Computed values

| crystal | symmetry | functional | remark | net magnetization [Bohr magnetons per atom] |
|---|---|---|---|---|
| Cu2SnSeS2 | Cc | HSE | - | 0.00 |
| Zr2ZnIn3 | I-4m2 | r²SCAN+rVV10 | - | 0.00 |
| Ho2Ga3Si | P6/mmm | r²SCAN | 4f moments left out | 0.00 |
| Zn2PbGeAs4 | I-4 | r²SCAN | - | 0.00 |
| AlN | Fm-3m | HSE | - | 0.00 |
| PmCu3 | P6_3/mmc | r²SCAN | 4f moments left out | 0.00 |
| LaRh3Zn2 | P6/mmm | r²SCAN | - | 0.00 |
| Zn2PtO4 | Imma | r²SCAN+rVV10 | - | 0.00 |